DFT results

With DFT (r2SCAN), we obtain for hexagonal Y3PdAl3Si2 in P-62m an incompressibility of 99 GPa. With DFT (r2SCAN), we obtain for rhombohedral ordered Hf0.5Zr1.5C in R-3m an incompressibility of 138 GPa. Calculations on monoclinic LuMoO4 in C2/c with DFT (r2SCAN) yield an incompressibility of 174 GPa. Calculations on hexagonal CaCu5 in P6/mmm with DFT (r2SCAN) yield an incompressibility of 104 GPa. With DFT (r2SCAN), we obtain for tetragonal LaAgTl2 in I4/mmm an incompressibility of 55 GPa. Calculations on cubic Au3Hg7 in Im-3m with DFT (r2SCAN) yield an incompressibility of 57 GPa. With r²SCAN+rVV10, we obtain for tetragonal Ba4BiAsO in I4mm an incompressibility of 37 GPa. Calculations on orthorhombic Ba3AgCd2In in Cmcm with DFT (r2SCAN) yield an incompressibility of 27 GPa. Calculations on cubic Na2Sr6Ir in Fm-3m with r²SCAN+rVV10 yield an incompressibility of 13 GPa. With DFT (r2SCAN), we obtain for IrAl2Si2 in C2/m an incompressibility of 149 GPa. With r²SCAN+rVV10, we obtain for cubic InBi in Fm-3m an incompressibility of 51 GPa. With DFT (r2SCAN), we obtain for rhombohedral ordered ZnSe0.5S0.5 in R3m an incompressibility of 71 GPa. With DFT (r2SCAN), we obtain for rhombohedral AgBiTe2 in R-3m an incompressibility of 51 GPa. With r²SCAN+rVV10, we obtain for tetragonal VZn2 in I4/mmm an incompressibility of 117 GPa. With r²SCAN+U+rVV10, we obtain for monoclinic AlVTe2O8 in P21/c an incompressibility of 55 GPa. Calculations on rhombohedral KHf4S8 in R-3m with DFT (r2SCAN) yield an incompressibility of 26 GPa.